Computed values

orthorhombic Sb2Se3, substitutional Pd impurity at the Sb site, at the 4c position, 5 × Se at ⟨d⟩ = 2.84 Å by HSE => d_min(Pd–Se), q = +1 2.41 Å, palladium displacement from the lattice site in the +1 charge state 0.31 Å, d_min(Pd–Se), q = 0 2.51 Å, palladium displacement from the lattice site in the 0 charge state 0.32 Å, d_min(Pd–Se), q = -1 2.50 Å, palladium displacement from the lattice site in the -1 charge state 0.14 Å